* adsorbed layer of N atoms on Si/Ti-terminated Ti5Si3(0001), cell cross-section 1.44 nm^2: r2SCAN+rVV10//rev-vdW-DF2 (remark: not checked against measurements; run without spin, with rev-vdW-DF2's change with spin added; the program warned about an electronic state) E_form per adsorbate (mean, 0.7 nm⁻², N2(g) reference) -4.48 eV
* the reaction AlClF* → AlCl* + F* on Al-terminated D023-ZrAl3(110): r2SCAN+rVV10//rev-vdW-DF2 (remark: the same calculation in rev-vdW-DF2 missed its lab check) activation energy from the adsorbed reactant 0.60 eV
* TiCl4 adsorbed on Al-terminated Al3Ti(110) precovered with 17.1 Al per nm², 1.4 nm² cell: RPBE//rev-vdW-DF2 (remark: the same calculation in rev-vdW-DF2 missed its lab check on clean surfaces; includes a transfer of charge that depends on the cell, and is probably overstated) adsorption energy E_ads (negative = bound) 0.16 eV
* rhodium aluminide (space group Pm-3m), Cr(Al) center, rich limits from the elemental reference phases or the onset of spontaneous vacancy formation, neglecting secondary compound phases: PBEsol on r2SCAN geometries (remark: not checked against measurements) heat of solution of bulk chromium at the Rh-rich limit 0.08 eV, heat of solution of bulk chromium at the Al-rich limit 2.02 eV
* fluorinated monoclinic HfO2(-111), with 18.3 F per nm², reaction Hf(dmae)2* + F* + Hdmae(g) → Hf(dmae)3* + HF(g) (dmae = 2-dimethylaminoethoxide) at a top Hf atom (originally bonded to 6 F; already out on the surface, 6.3 Å from its lattice site), in a rebuilt form of the surface, 1.31 nm² cell: ωB97M-V//r2SCAN+rVV10 (remark: not checked against measurements; crowded by its periodic images; includes a rearrangement of the surface; the surface has many rebuilt forms, and lower ones may exist; the surface is metastable, as it has a lower form) reaction energy of the ligand's uptake 0.16 eV
* Mn substituting for Al at the coincidence interface of RuAl(110) with Si-terminated 3C-SiC(111), one solute atom per 1.64 nm², matched at 13:20 surface cells, rotated by 16.1°, SiC strained by 0.8% and -1.3%: r²SCAN (remark: not checked against measurements; an idealized interface, with no sites tried inside the SiC) impurity segregation energy at the most favourable site with respect to a substitutional lattice site in bulk RuAl (negative = exothermic) -0.04 eV
* aqueous [Cr(NH3)(H2O)5]³⁺/²⁺ couple: PBE0-D3(BJ)/SMD//B3LYP-D4 with 12 explicit outer waters (remark: the method's mean absolute error on like measurements is 0.19 V) standard potential E° vs. SHE -0.46 V
* gas-phase formation of Ni(OH)2 and HCl from Ni(OH)Cl and H2O by protonolysis: collision-limit rate theory on ωB97M-V//ωB97X-D3(BJ) (remark: this method missed its lab check on rates; no saddle was found, and the real rate may be far lower) upper-bound log₁₀[k∞(100 °C)/(cm³ molec⁻¹ s⁻¹)] -20.3, upper-bound log₁₀[k∞(200 °C)/(cm³ molec⁻¹ s⁻¹)] -18.1, upper-bound log₁₀[k∞(300 °C)/(cm³ molec⁻¹ s⁻¹)] -16.6, upper-bound log₁₀[k∞(400 °C)/(cm³ molec⁻¹ s⁻¹)] -15.5
* amorphous Ga-Zn mixed oxide with a molar Ga-to-Zn ratio of 1:2, Zn atom (bonded to 5 O; to 4 O without the defect; 3.94 Å from the defect) at an O vacancy (charge +2; the missing O was bonded to 2 Ga and 2 Zn; nearest metals Zn at 2.1 Å, Ga at 2.5 Å, Ga at 2.6 Å, Ga at 2.6 Å and Zn at 2.7 Å): HSE06 on r2SCAN geometries (remark: such values missed their lab check; a learned potential made the glass) ⁶⁷Zn quadrupolar coupling constant C_Q 26.8 MHz
* phosphorus vacancy near the heterointerface of pseudomorphic In0.5Ga0.5As grown on InP(001), depth 2.3 Å in InP from interface 1, 4 In nearest neighbours: HSE (remark: one site in one model) net spin magnetic moment in charge state +3 0.00 μB, d_min(In–In) across the vacancy, q = +3 5.10 Å
* amorphous In-Ga-Zn-O (In:Ga:Zn = 1:4:1), O atom (bonded to 1 In and 2 Ga; 3.44 Å from the defect) at interstitial H (charge -1; as H on metal; nearest metals Ga at 1.6 Å, Ga at 2.1 Å, In at 3.1 Å, Ga at 3.3 Å and Ga at 3.4 Å): r²SCAN (remark: not checked against measurements; a learned potential made the glass; usually not the lowest form at this charge; includes a lasting rearrangement of the glass; without the cell's charged background, about 0.2 eV higher per unit of positive charge; with the core hole its sign may differ) initial-state chemical shift of the O 1s binding energy from its mean in the defect-free film 0.07 eV, O 1s binding energy shift in the initial-state approximation, relative to the same atom without the defect 0.07 eV
* an extra Si atom in amorphous ZrB2, relaxed from the largest voids, mean over sites: PBEsol on r2SCAN geometries (remark: not checked against measurements; a learned potential made the glass) solution energy with bulk silicon as the reference state -0.01 eV
* anatase titanium dioxide (space group I41/amd), vanadium-for-titanium substitution, charge +2, spin 1/2, about C1 symmetry, nucleus: O with 1 V at 1.79 Å and 2 Ti at 2.08 to 2.10 Å, 2.62 Å from the atom with the most spin: HSE (remark: a lower, rearranged state exists) a_iso(¹⁷O) -9.40 MHz, anisotropic part b of the ¹⁷O hyperfine interaction (A∥ = a_iso + 2b) -7.94 MHz, ¹⁷O CQ -2.36 MHz, asymmetry parameter η 0.88, Voronoi atomic spin population ρ 0.046 electrons, s-orbital spin population in the atom's PAW sphere 0.001 electrons
* reaction CN* → C* + N* on Ir(211) precovered with 3.7 CHC per nm², cell cross-section 1.09 nm^2: optB88-vdW//rev-vdW-DF2 (remark: not checked against measurements; the search may have missed a lower arrangement of the layer) energy change of the surface reaction, each species adsorbed on its own 0.71 eV
* S substituting for Si at the coincidence interface of tetragonal MoSi2(110) with Ta-terminated WC-type TaN(0001), one solute atom per 0.71 nm², matched at 4:9 surface cells, rotated by 0.1°, TaN strained by 2.8% and 2.5%: r²SCAN (remark: not checked against measurements; an idealized interface, with no sites tried inside the TaN) impurity segregation energy at the most favourable site with respect to a substitutional lattice site in bulk MoSi2 (negative = exothermic) -0.94 eV
* bare Mo(110) surface, Ti atom (bonded to 4 I, and to 4 Mo of the surface) of intact adsorbed TiI4, areal coverage of 0.89 per square nanometer: PBEsol ΔSCF on r2SCAN+rVV10 geometries (remark: its lab check passed, but had no case like this; partly dissociated, with a bond stretched by over 18%; its calibration, in a metal, may not carry over; at best metastable, as a reacted form is lower; less sure for a transition metal in a compound) Ti 2p3/2 core-level binding energy relative to EF (calibrated against one experimental peak) 453.89 eV
* zinc-blende GaAs (space group F-43m), Mg on Ga's site next to a vacancy of Ga, charge -2, atom: As with 3 Ga at 2.41 to 2.43 Å, 2.3 Å from the defect: HSE06 ΔSCF on r2SCAN geometries (remark: such values missed their lab check; one k-point can split like atoms by about 0.3 eV) ΔEB(As 3d) relative to the perfect crystal -1.20 eV
* gallium interstitial close to the amorphous Al2O3/amorphous InGaZn4O7 interface, 4.7 Å into the amorphous Al2O3 from interface 1, bonded to 5 O at charge +3, bonded to 1 Al + 2 O at charge +1: TASK (remark: one site in one model; a metastable level in HSE06; not converged with the cell's size; the same calculation in HSE06 missed its lab check) +2/+1 CTL referenced to the VBM of amorphous InGaZn4O7 1.49 eV
* reaction Ti(N(CH3)2)2Cl2* → Ti(CH3NCH2)(N(CH3)2)Cl2* + H* on Si-terminated C54-TiSi2(111) precovered with 3.7 N(CH3)2 per nm², cell cross-section 1.36 nm^2: rev-vdW-DF2 (remark: this method missed its lab check on clean surfaces' barriers; it binds differently on the clean surface) ΔΔE_TS (covered − clean, each vs. gas phase) 1.64 eV
* silicon carbide (space group P63mc), interstitial B at the C core of the basal 90° Shockley partial, 4H polytype, Burgers vector 1/3⟨1-100⟩, line along ⟨11-20⟩, glide plane (0001), core structure: glide set, with the double-period reconstruction, one defect per 12.3 Å of line: HSE06 on r2SCAN geometries (remark: not checked against measurements) ground-state charge of the core-segregated defect with EF at the middle of the band gap -1 e, equilibrium charge state q in the bulk for EF = E_VBM + Eg/2 1 e, (+1/-1) transition level above the bulk valence band maximum for the defect at the dislocation core 1.35 eV, charge transition level ε(+3/+2) in the bulk, relative to the VBM 1.02 eV, charge transition level ε(+2/+1) in the bulk, relative to the VBM 1.48 eV, charge transition level ε(+1/-1) in the bulk, relative to the VBM 2.61 eV
* bilayer of BiTeBr (Te-Bi-Br from the bottom) on BiTeBr (Br-Bi-Te from the bottom) sliding from AcB CaB to AcB AbC stacking, stacking notation starts at the bottom, capitals mark anions: rev-vdW-DF2 (remark: not checked against measurements; sensitive to the choice of valence shells) shear-type domain boundary energy (Frenkel-Kontorova) 0.560 eV/nm, energy per unit length of a tensile strain soliton (FK model) 0.923 eV/nm, tensile domain wall width (Frenkel-Kontorova model) 4.10 nm
* Si3N4 on the polar planes of Al0.25Ga0.75N, N atom (bonded to 4 Si at 1.69 to 1.85 Å; 4.3 Å from the defect's centre; 3.4 Å into the amorphous Si3N4 from the interface at the N face (000-1) of Al0.25Ga0.75N) at an N vacancy (charge +3; 0.8 Å into the Al0.25Ga0.75N from the interface at the N face (000-1) of Al0.25Ga0.75N) in a stack: r2SCAN ΔSCF on HSE06 geometries (remark: atoms' shifts narrowly missed their lab check; one small model of the interface; includes this model's interface dipole) ΔEB(N 1s) with respect to the mean EB inside the Al0.25Ga0.75N without the defect 1.84 eV
* La2Si2O7 glass, one Ne atom, at one cell's bottleneck, in a ring of 3 La, 1 Si and 4 O atoms, centred 1.3 Å from the nearest atom of the undisturbed glass, closest contact Ne to O 2.42 Å: r2SCAN+rVV10 (remark: not checked against measurements; a learned potential made the glass; bonds of the glass change) permeation energy barrier ΔE_perm (top of the easiest pathway through the glass, with the free gas as zero) 1.37 eV, ZPE correction to the permeation barrier 0.03 eV
* fluorinated monoclinic HfO2(-111) surface with 18.3 F atoms per nm², recoil ejection of HfF5 from the surface, single trajectory, E_recoil = 11.4 eV, HfF5 with its bridging ligands kicked collectively along the outward normal, 3 Hf–O + 7 F–Hf bonds to the surface, Hf depth 1.78 Å below the top atom, cell area 1.31 nm², 0 K: r2SCAN molecular dynamics (remark: may be off, as the trajectory didn't conserve energy well) increase in potential energy at t = 312.92 fs 7.14 eV, increase in potential energy at t = 399.1 fs 7.10 eV, increase in potential energy at t = 477.1 fs 7.32 eV, increase in potential energy at t = 558.1 fs 7.34 eV
* Ta5N6 (space group P63/mcm), interstitial Mn: r²SCAN (remark: a structure wasn't relaxed in its final electronic state) Mn Bader charge 1.35 e, atomic magnetic moment of manganese 4.04 μB, Ω_rel 6.0 Å3, closest Mn-N contact 2.17 Å
* Mo-Al compound Mo3Al (space group Pm-3n), P(i) center, most stable interstitial site, P with 3 Mo + 2 Al neighbours, Mo host atoms relaxed away from ideal sites, relative to gas-phase P2: PBEsol on rescaled r2SCAN geometries (remark: not checked against measurements) heat of solution without zero-point correction 3.05 eV, heat of solution with the ZPE correction calculated in r2SCAN 3.10 eV
* interstitial F in amorphous In-Ga-Zn oxide (In:Ga:Zn = 2:1:1), at a site where it rests at charge -1 as a fluoride ion, with F bonded to In at 2.22 Å, In at 2.23 Å, Fermi level at the conduction band minimum, against ½F2: HSE (remark: a learned potential made the glass; not checked against measurements; one site in one model) energy of formation for charge state -1 -3.11 eV
* 2H-WSe2 (space group P63/mmc), Re on W's site, net spin 1 μB at charge 0 and 0 μB at charge -1: HSE (remark: such values missed their lab check) Franck–Condon relaxation energy in charge state 0 after a vertical transition from charge state -1 0.21 eV, electron–phonon coupling strength (Huang–Rhys factor) in charge state 0, from the geometry of charge state -1 15, effective phonon frequency ħΩ for charge state 0 in the 0/-1 configuration coordinate diagram 14 meV, Franck–Condon relaxation energy in charge state -1 after a vertical transition from charge state 0 0.18 eV, electron–phonon coupling strength (Huang–Rhys factor) in charge state -1, from the geometry of charge state 0 12, effective phonon frequency ħΩ for charge state -1 in the 0/-1 configuration coordinate diagram 15 meV
* zirconium silicate (space group I41/amd), La(Zr)-H(i), charge +1, spin 1/2, about C1 symmetry, nucleus: Si with 4 O at 1.61 to 1.67 Å, 2.99 Å from the atom with the most spin: DD-PBE0 on HSE06 geometries (remark: this charge is never the stable one) Voronoi atomic spin population ρ -0.005 electrons
* silicon (space group Fd-3m), ordered alloy with Te on 1 of 16 Si sites, neutral Si15Te supercell, space group R3m, (111)[11-2] shear, all other stress components relaxed: r²SCAN (remark: the structure may change to another form before the highest stress; the cell distorts with no load, and only one orientation of that was followed; a metastable form, as the cell has a lower one with no load) strain normal to the shear plane at 31.5% shear strain -0.6 %, strain normal to the shear plane at 35% shear strain -1.0 %, strain normal to the shear plane at 38.5% shear strain -1.6 %, strain normal to the shear plane at 42% shear strain -2.1 %, strain normal to the shear plane at 45.5% shear strain -2.9 %
* near-interface V_C at the polar faces of 4H-SiC under nitrided SiO2, 5.8 Å into the 4H-SiC from interface 2, the C face, (000-1), of 4H-SiC against nitrided SiO2, at a site bonded to 4 Si: HSE (remark: one site in one model; this method missed its lab check) thermodynamic transition level ε(+2/+1) relative to the 4H-SiC valence band maximum 1.54 eV, +2/+1 transition level below the CBM of 4H-SiC 1.59 eV, +2/+1 CTL referenced to the VBM of amorphous SiO2 3.88 eV, trap depth below the conduction band of amorphous SiO2, +2/+1 transition 3.59 eV, thermodynamic transition level ε(+1/0) relative to the 4H-SiC valence band maximum 1.65 eV, +1/0 transition level below the CBM of 4H-SiC 1.49 eV
* bilayer of SnSSe (S-Sn-Se from the bottom) on GaSe midway between AbbA BcA and AbbA CaB stacking, stacking order: bottom → top, anions: uppercase, in-plane lattices: strained to match: rev-vdW-DF2 (remark: not checked against measurements; sensitive to the choice of valence shells) stacking energy relative to AbbA BcA 21.63 meV per unit cell, vertical distance between the nearest atomic planes of adjacent layers 3.169 Å